Calculated properties

transition-state theory with Eckart tunneling on PW6B95-D3(BJ)//ωB97X-D3(BJ) predicts that the gas-phase protolysis NbH3Cp2 + CH3OH → NbH3(CH3O)Cp + CpH (remark: the same calculation in ωB97M-V missed its lab check on rates) has a log10 rate constant (cm3 molecule-1 s-1, 100 °C, high-P limit) of -35.2, a log10 rate constant (cm3 molecule-1 s-1, 200 °C, high-P limit) of -30.7, a log10 rate constant (cm3 molecule-1 s-1, 300 °C, high-P limit) of -27.7 and a log10 rate constant (cm3 molecule-1 s-1, 400 °C, high-P limit) of -25.6.
transition-state theory with Eckart tunneling on r²SCAN-D4//ωB97X-D3(BJ) predicts that the gas-phase protolysis Ti(N(CH3)2)2Cl2 + HI → Ti(N(CH3)2)Cl2I + HN(CH3)2 (remark: the same calculation in ωB97M-V missed its lab check on rates; overstated, as the saddle lies below the reactants) has a log10 rate constant (cm3 molecule-1 s-1, 100 °C, high-P limit) of -10.3, a log10 rate constant (cm3 molecule-1 s-1, 200 °C, high-P limit) of -10.9, a log10 rate constant (cm3 molecule-1 s-1, 300 °C, high-P limit) of -11.3 and a log10 rate constant (cm3 molecule-1 s-1, 400 °C, high-P limit) of -11.6.
transition-state theory with Eckart tunneling on r²SCAN-D4//ωB97X-D3(BJ) gives the gas-phase ligand exchange Cu(iPr-amd) + SiCl4 → CuCl + SiCl3N(C(CH3)(NCH(CH3)2))(CH(CH3)2) (iPr-amd: N,N'-diisopropylacetamidinate) (remark: not checked against measurements; overstated, as the saddle lies below the reactants; the pair may be trapped as a complex) a log10 rate constant (cm3 molecule-1 s-1, 100 °C, high-P limit) of -15.1, a log10 rate constant (cm3 molecule-1 s-1, 200 °C, high-P limit) of -15.3, a log10 rate constant (cm3 molecule-1 s-1, 300 °C, high-P limit) of -15.4 and a log10 rate constant (cm3 molecule-1 s-1, 400 °C, high-P limit) of -15.5.
transition-state theory with Eckart tunneling on r²SCAN-D4//ωB97X-D3(BJ) gives the gas-phase ligand exchange Co(EtCp)2 + AlH3 → CoH(EtCp) + AlH2(EtCp) (remark: not checked against measurements; needs a change of spin, so may be far slower; another path, which needs no crossing of spins, may set the rate; overstated, as the saddle lies below the reactants) a lg(k/cm³ molecule⁻¹ s⁻¹) for reaction on the quartet spin surface at 100 °C and p → ∞ of -22.0, a lg(k/cm³ molecule⁻¹ s⁻¹) for reaction on the quartet spin surface at 200 °C and p → ∞ of -18.5, a lg(k/cm³ molecule⁻¹ s⁻¹) for reaction on the quartet spin surface at 300 °C and p → ∞ of -16.3 and a lg(k/cm³ molecule⁻¹ s⁻¹) for reaction on the quartet spin surface at 400 °C and p → ∞ of -15.3.
transition-state theory with Eckart tunneling on CCSD(T)//ωB97X-D3(BJ) predicts that the gas-phase reaction BCl<sub>3</sub> + (CH<sub>3</sub>)<sub>3</sub>CNH<sub>2</sub> → BCl<sub>2</sub>NHC(CH<sub>3</sub>)<sub>3</sub> + HCl (remark: the same calculation in ωB97M-V missed its lab check on rates) has a log10 rate constant (cm3 molecule-1 s-1, 100 °C, high-P limit) of -16.0, a log10 rate constant (cm3 molecule-1 s-1, 200 °C, high-P limit) of -15.7, a log10 rate constant (cm3 molecule-1 s-1, 300 °C, high-P limit) of -15.6 and a log10 rate constant (cm3 molecule-1 s-1, 400 °C, high-P limit) of -15.4.
transition-state theory with Eckart tunneling on PBE0-D3(BJ)//ωB97X-D3(BJ) predicts that the gas-phase reaction InCp + CH<sub>3</sub>SH = In(CH<sub>3</sub>S) + CpH (remark: the same calculation in ωB97M-V missed its lab check on rates) has a log10 rate constant (cm3 molecule-1 s-1, 100 °C, high-P limit) of -19.2, a log10 rate constant (cm3 molecule-1 s-1, 200 °C, high-P limit) of -18.0, a log10 rate constant (cm3 molecule-1 s-1, 300 °C, high-P limit) of -17.2 and a log10 rate constant (cm3 molecule-1 s-1, 400 °C, high-P limit) of -16.6.
transition-state theory with Eckart tunneling on CCSD(T)//ωB97X-D3(BJ) predicts that the gas-phase reaction SiClI<sub>2</sub>CH<sub>3</sub> + HI → SiClI<sub>3</sub> + CH<sub>4</sub> (remark: the same calculation in ωB97M-V missed its lab check on rates; its basis overbinds saddles with such heavy atoms, so the barrier is probably too low) has a log10 rate constant (cm3 molecule-1 s-1, 100 °C, high-P limit) of -44.9, a log10 rate constant (cm3 molecule-1 s-1, 200 °C, high-P limit) of -38.5, a log10 rate constant (cm3 molecule-1 s-1, 300 °C, high-P limit) of -34.2 and a log10 rate constant (cm3 molecule-1 s-1, 400 °C, high-P limit) of -31.2.
transition-state theory with Eckart tunneling on PBE0-D3(BJ)//ωB97X-D3(BJ) gives the gas-phase abstraction Ru(chd)(CO)3 + Br → Ru(cyclo[CH2CHCHCHCHCH])(CO)3 + HBr (chd: 1,3-cyclohexadiene) (remark: not checked against measurements; overstated, as the saddle lies below the reactants) a log10 rate constant (cm3 molecule-1 s-1, 100 °C, high-P limit) of -9.6, a log10 rate constant (cm3 molecule-1 s-1, 200 °C, high-P limit) of -9.5, a log10 rate constant (cm3 molecule-1 s-1, 300 °C, high-P limit) of -9.6 and a log10 rate constant (cm3 molecule-1 s-1, 400 °C, high-P limit) of -9.7.